DFT results

## Bi3SbTe6 in R-3m, interstitial As, an ordered alloy
r²SCAN+rVV10 results
distance from the As atom to its nearest neighbour, Te (charge +3): 2.87 Å
distance from the As atom to its nearest neighbour, Te (charge +1): 2.62 Å
distance from the As atom to its nearest neighbour, Te (charge -1): 2.54 Å